When three-coordinate oxygen vacancy neighboring tin and scandium in HfO₂ at a relative chemical potential Δμ(O) of −3 eV is calculated with HSE06 (remark: Fermi level 2 eV below the conduction edge), the defect formation energy is 1.77 eV.